1. anatase TiO2 [I41/amd], interstitial H next to interstitial H, charge +2, C2h symmetry: HSE06 at r²SCAN's lattice bond length H-O (the 2nd shortest at the defect) 0.973 Å, distance H···O (to the nearest acceptor that the other of the defect's two H faces) 2.136 Å, bond length H-O (the shortest at the defect) 0.973 Å, distance H···O (to the nearest acceptor that one of the defect's two H faces) 2.135 Å
2. free-standing (110) film of 8 cation layers cut from zinc blende (F-43m) GaN, indices in the a, b, c = 4.5, 4.5, 4.5 Å setting, adsorbate-free: r²SCAN+rVV10 (remark: not checked against measurements) mean bond length in cation layer 1 (counted from the surface, mean of both faces) 1.868 Å, mean bond length in cation layer 2 (counted from the surface, mean of both faces) 1.949 Å, mean bond length in cation layer 3 (counted from the surface, mean of both faces) 1.954 Å, mean bond length in cation layer 4 (counted from the surface, mean of both faces) 1.948 Å
3. amorphous SiO2 with 4.1 OH per nm², etch step (*O)SiF3 + HF(g) + H2O(g) → *OH + H2O(g) + SiF4(g) (HF breaking the last Si-O back bond, with H2O as the proton's relay; once the site has reacted with 1 HF), at a site where one Si atom starts bonded to F at 1.56, F at 1.57, F at 1.57, O at 1.59 Å, 1.45 nm² cell: RPBE//r²SCAN+rVV10 (remark: r2SCAN+rVV10 missed its lab check on barriers; a barrierless path may exist; one patch of a glass that a learned potential made; one site of one small amorphous model; the surface is metastable, as it has a lower form) activation barrier (from the adsorbed state) 0.88 eV, transition-state energy (relative to the separated reactants) 0.11 eV, reverse barrier (from an intermediate) 0.31 eV, overall barrier (largest rise from any state to a later one, desorption included) 0.88 eV
4. Si on Se's site in free-standing monolayer InSe: DFT-HSE06 (remark: such sites, shapes and spins missed their lab check) net spin moment (charge +2) 0.0 μB, distance from the Si atom to its nearest neighbour, In (charge +2) 2.52 Å, Bader charge of the Si atom (charge +2) -0.44 e, net spin moment (charge +1) 1 μB, distance from the Si atom to its nearest neighbour, In (charge +1) 2.51 Å, Bader charge of the Si atom (charge +1) -0.43 e
5. beta-Si3N4, Zr replacing Si, charge -1, spin 1/2, about Cs symmetry, nucleus: Si with 4 N at 1.67 to 1.74 Å, 3.25 Å from the atom with the most spin: r²SCAN on HSE06 geometries (remark: the isotropic part lacks core polarization) isotropic ²⁹Si hyperfine coupling a -20.1 MHz, axial ²⁹Si hyperfine coupling b (A∥ = a + 2b) -1.33 MHz
6. surface step CCHCCHO* + O* → CCHCCO* + OH* on the (10-11) face of ruthenium: harmonic transition-state theory on RPBE//rev-vdW-DF2 log10 of the forward rate constant in s⁻¹ (200 °C, per site at unit coverages) -6.2, log10 of the forward rate constant in s⁻¹ (300 °C, per site at unit coverages) -2.9, log10 of the forward rate constant in s⁻¹ (400 °C, per site at unit coverages) -0.5, log10 of the backward rate constant in s⁻¹ (300 °C, per site at unit coverages) 0.1
7. amorphous InGaZnO4, O atom (bonded to 2 In and 1 Ga; 2.46 Å from the defect) at interstitial H (charge +1; as a hydroxyl; nearest metals Zn at 2.4 Å, Ga at 2.5 Å, In at 2.8 Å, In at 2.9 Å and Zn at 2.9 Å): DFT-r2SCAN (remark: not checked against measurements; a learned potential made the glass; includes a lasting rearrangement of the glass; without the cell's charged background, about 0.2 eV higher per unit of positive charge; with the core hole its sign may differ) initial-state O 1s binding-energy shift (relative to its element's mean in the defect-free film) -0.27 eV, initial-state O 1s binding-energy shift (relative to the same atom without the defect) -0.12 eV
8. reaction of GeH4 with N2H4 to form GeH3NHNH2 and H2 in the gas phase: PBE0-D3(BJ)//ωB97X-D3(BJ) (remark: the same calculation in ωB97M-V missed its lab check on activation energies) activation enthalpy at 298 K (from separated reactants, singlet path) 180.5 kJ/mol
9. CoBr⁺ + Cl + 2e⁻ channel in electron ionization of gaseous CoClBr: r²SCAN-D4//ωB97X-D3(BJ) (remark: not checked against measurements; an electronic state is unsure) thermochemical threshold energy at 0 K 12.77 eV
10. O-vacancy defect near the interface between SiO2 and Si(001), 0.0 Å into the Si from interface 1, total charge 0, reaction: Si-Si + HF → Si-F + H-Si: r²SCAN+rVV10 (remark: one path at one site in one model; an end point may not be fully relaxed; the path dips below its start; the reactants have a lower arrangement; not checked against measurements) energy of the initial state relative to the neutral site alone and HF in the gas -0.24 eV
11. Mo(110) with adsorbed CF3: r²SCAN+rVV10//rev-vdW-DF2 (remark: the same calculation in rev-vdW-DF2 missed its lab check) formation energy (against HF(g), CH4(g) and H2(g)) 1.81 eV
12. gas-phase dissociative ionization e⁻ + AlH2(OiPr) → AlH(OiPr) + H⁺ + 2 e⁻: PBE0-D3(BJ)//ωB97X-D3(BJ) (remark: not checked against measurements) thermochemical threshold energy at 0 K 17.01 eV
13. non-crystalline In–Ga–Zn oxide with [In]:[Ga]:[Zn] = 2:1:2, In atom (neighbours O at 2.06, 2.07, 2.13 and 2.13 Å; nearest metal Zn at 3.14 Å; 1.91 Å from the defect) at an O vacancy (charge +1; the missing O was bonded to 1 In, 1 Ga and 1 Zn; nearest metals Zn at 1.8 Å, In at 1.9 Å, Ga at 2.4 Å, Zn at 3.0 Å and In at 3.3 Å): HSE06 on r²SCAN geometries (remark: a learned potential made the glass; this form is never the stable one in HSE06) net s spin on the atom (in its PAW sphere) 0.036 electrons, net p spin on the atom (in its PAW sphere) 0.031 electrons, net d spin on the atom (in its PAW sphere) 0.017 electrons
14. Zr at the coincidence interface of Cu(111) with Ru(0001), substituting for Cu 3.2 Å from the interface plane, one solute atom per 0.72 nm², matched at 13:12 surface cells, rotated by 16.1°, Ru strained by -2.7% and -2.7%: DFT-r2SCAN (remark: not checked against measurements; an idealized interface, with no sites tried inside the Ru) segregation energy from a substitutional site in bulk Cu (negative if bound) -0.24 eV
15. amorphous HfO2 with 6.7 OH per nm², dichlorobis(cyclopentadienyl)hafnium adsorbed on a full inhibitor layer of acetylacetone (enol) (bound by Hacac + OH* → C5H7O2* + H2O; 3.3 per nm²), 1.19 nm² cell: r²SCAN+rVV10 (remark: one patch of a glass that a learned potential made) shortest distance from the molecule's Cl to the surface's H 2.52 Å, height of the precursor's Hf above the undisturbed layer's top heavy atom 1.8 Å, net Bader charge of the adsorbed molecule 0.00 e
16. gaseous AlH(NHtBu), name: (tert-butylamido)hydridoaluminium: ωB97X-D3(BJ) zero-point energy 3.944 eV
17. gas-phase dissociative ionization e⁻ + Me2SO → CH3SO + CH3⁺ + 2 e⁻, parent molecule: dimethyl sulfoxide: ωB97M-V//ωB97X-D3(BJ) (remark: not checked against measurements) thermochemical threshold energy at 0 K 11.96 eV
18. LaF3(0001), top La atom (originally bonded to 9 F) carrying 2 OiPr (the surface has 2 F fewer), 1.33 nm² cell: r²SCAN+rVV10 Bader charge of the La atom 2.36 e, total Bader charge of the ligands -1.44 e, outward displacement of the La atom 0.04 Å, length of the La atom's shortest bond to the surface 2.42 Å, number of the La atom's remaining bonds to the surface 7
19. non-crystalline In–Ga–Zn oxide with [In]:[Ga]:[Zn] = 3:1:1, O atom (bonded to 1 In, 1 Ga and 1 Zn; 3.16 Å from the defect) at an O vacancy (charge 0; the missing O was bonded to 2 In and 2 Zn; nearest metals In at 1.7 Å, Zn at 2.1 Å, In at 2.2 Å, Zn at 2.6 Å and Ga at 3.2 Å): DFT-r2SCAN (remark: such values missed their lab check; a learned potential made the glass) quadrupole coupling C_Q of ¹⁷O 4.64 MHz, field-gradient asymmetry η 0.44
20. surface step CH3CNCH* + O* → CH2CNCH* + OH* on the (111) face of iridium: RPBE//rev-vdW-DF2 activation barrier from the separately adsorbed reactants 1.19 eV
21. gas-phase dissociation Mo(iPrCp)H2 → Mo(iPrCp)H + H: B2GP-PLYP-D3(BJ)//ωB97X-D3(BJ) (remark: not checked against measurements; a ground state's spin is unsure) bond dissociation energy at 0 K 2.65 eV
22. gaseous SnHEt2, name: diethylhydridotin: ωB97M-V//ωB97X-D3(BJ) (remark: not checked against measurements) vertical ionization energy 7.31 eV, adiabatic ionization energy 6.49 eV, vertical electron affinity 1.04 eV, adiabatic electron affinity 1.66 eV, anion vertical detachment energy 2.04 eV
23. In-Ga-O in the amorphous phase (In:Ga at. ratio 1:1), O atom (bonded to 3 In and 1 Ga; 2.82 Å from the defect) at an O vacancy holding one H (charge -1; as H on metal; the missing O was bonded to 1 In and 2 Ga; nearest metals Ga at 1.9 Å, Ga at 2.1 Å, In at 2.2 Å, In at 3.5 Å and Ga at 3.7 Å): DFT-r2SCAN (remark: such values missed their lab check; a learned potential made the glass; metals trap two of the electrons, and in HSE06 such forms are almost never as stable as charge +1) quadrupole coupling C_Q of ¹⁷O 2.82 MHz, field-gradient asymmetry η 0.80
24. TaC/o-HfO2/TaC stack in short circuit ((001)-oriented Pca2_1 film, Ta-terminated (111) electrodes), tFE = 8 cation layers, B1-TaC strained to the FE lattice, abrupt monodomain model, P vs. cubic fluorite: PBEsol with a finer k-mesh on r²SCAN+rVV10 geometries (remark: the same calculation in HSE06 missed its lab check) electron barrier (interface that the polarization points away from) 1.17 eV, electron barrier (interface that the polarization points toward) 1.73 eV, hole barrier (interface that the polarization points away from) 3.25 eV, hole barrier (interface that the polarization points toward) 2.69 eV
25. orthorhombic HfAl [Cmcm], Al–vacancy pair on the Hf sublattice: r²SCAN + transition-state theory with r²SCAN vibrations (remark: this method missed its lab check on diffusion in compounds; its lowest form is Al vacancy plus 2 × Al on Hf's site; a lower path may exist) log10 of the defect's own diffusion coefficient in cm²/s at 300 °C (along b) -21.5
26. reaction RuCl2(CO)3(g) + 3 [Al(CH3)2Cl]2(g) → RuAl2(s) + 4 Al(CH3)Cl2(g) + 3 CO(g) + 8 CH3(g): optB88-vdW//rev-vdW-DF2 (remark: this method missed its lab check, putting depositions too far uphill) electronic reaction energy 16.77 eV, reaction free energy with each gas at 1 bar (200 °C) 8.02 eV, reaction free energy with each gas at 1 bar (300 °C) 6.43 eV, reaction free energy with each gas at 1 bar (400 °C) 4.85 eV
27. zinc-blende InP [F-43m], Co at an interstitial site: r²SCAN+rVV10 with HSE06 band edges (remark: a lower state may be missing; a charge may not be stable) zero phonon line (electron capture at charge +2) 1.18 eV
28. metal-ferroelectric-metal stack of (001)-oriented P4mm PbTiO3 and Pd(001) electrodes at zero bias, 16 cation planes thick, ending in TiO2 below and PbO above, fcc Pd strained to fit the film, abrupt single-domain model, at the bottom electrode: PBEsol on r²SCAN+rVV10 geometries (remark: the same calculation in r2SCAN+rVV10 missed its lab check; carriers spilled into the film in r2SCAN+rVV10, so barriers and fields reflect a pinned band edge, not the interface; includes any change in the interface's bonding) change in the electron barrier on polarization switching (pointing away from the electrode minus toward it) 1.05 eV
29. vapor-phase ligand metathesis of CuCl with SiH2I2 giving CuI and SiH2ClI: r²SCAN-D4//ωB97X-D3(BJ) (remark: not checked against measurements) reaction enthalpy at 298 K -55.6 kJ/mol
30. W(110) (clean surface), reaction HfCp2Me2 → Hf(C5H5)2Me* + Me* (HfCp2Me2 = bis(cyclopentadienyl)dimethylhafnium) at a full inhibitor layer of trimethoxy(propyl)silane (bound by Si(nPr)(OMe)3 → SiC5H13O2* + CH2O* + ½ H2; 2.0 per nm²), supercell area 1.48 nm², p_gas = 10 Pa: transition-state theory on r²SCAN+rVV10 (remark: not checked against measurements; an unconfirmed saddle; the inhibitors move aside, over an unknown barrier; with estimated vibrations) Arrhenius activation energy of the reaction from the adsorbed state (250 °C) 1.57 eV, log10 of the prefactor of the reaction from the adsorbed state in s⁻¹ (250 °C) 10.0, log10 of the rate constant of the reaction from the adsorbed state in s⁻¹ (250 °C) -5.1, log10 of the forward rate per site in s⁻¹, ignoring the reverse reaction (250 °C) -12.1
31. wurtzite AlN with 8.33% Be on the cation sublattice and 8.33% O on the anion sublattice, zero pressure, single Al44Be4N44O4 SQS realization, uniform (no nucleation or domain walls) switching through the layered hexagonal structure: DFT-PBEsol (remark: the same calculation in r2SCAN+rVV10 missed its lab check; real films switch at far lower fields) intrinsic coercive field from the path's steepest slope (forward) 26.4 MV/cm, intrinsic coercive field from the path's steepest slope (backward) 25.8 MV/cm
32. non-crystalline In–Ga–Zn oxide with [In]:[Ga]:[Zn] = 1:2:1, Zn atom (bonded to 4 O; 3.61 Å from the defect) at interstitial H (charge -1; as H on metal; nearest metals Ga at 1.6 Å, Zn at 2.1 Å, Ga at 2.7 Å, Ga at 3.1 Å and Ga at 3.2 Å): LAK on r²SCAN geometries (remark: such values missed their lab check; a learned potential made the glass; usually not the lowest form at this charge; includes a lasting rearrangement of the glass) quadrupole coupling C_Q of ⁶⁷Zn 36.3 MHz